Simulation summary

With PBEsol, we obtain for a neutral Mg-on-Ag antisite (8-fold site) in rhombohedral Ag₄AlMg₃ [No. 166] (32-atom simulation cell, with respect to the elemental phases) a formation enthalpy of 0.71 eV. Calculations on the (010) surface of Ta3W2C5 [Immm] (6.6 Å film) with r2SCAN yield a specific surface energy of 1.51 J/m2. With vdW-DF2, we obtain for rhombohedral LiSe₂Tb [No. 166] (remark: doubtful: it includes the strain energy of another functional's geometry) a formation energy from the elements of -1.71 eV/atom. Calculations on monoclinic AsIn₆P₄Sb [No. 6] with PBEsol yield a formation energy from the elements of -0.16 eV/atom.